First-principles data

According to r2SCAN+SOC, V2RuPt3Si4 in P-4m2 (at 15 GPa) has a calculated E$_g$ of 0.00 eV.

According to HSE06+D3(BJ), CdI2-type titanium ditelluride ((11$\bar{2}$0) plane strained biaxially by -1%) has a near-Fermi-level density of states (DOS, window half-width ≈ 0.2 eV) of 0.308 states/eV per atom, an average Fermi velocity of 5.660 10⁵ m/s, a strain energy per atom of 1.512 meV atom⁻¹ and an average in-plane stress (tensile positive) of -1.070 GPa.

At the PET-OMAD-S (machine-learned potential) level, Ba$_2$PbS$_3$ in P$\bar{3}$m1, No. 164 (remark: without LO-TO splitting) shows a top zone-centre optical mode of 233 cm-1.

According to r²SCAN, BaMg$_2$LaFe in P4/mmm, No. 123 ((001) plane strained biaxially by +2%) has a volume per atom of 29.3 A^3/atom.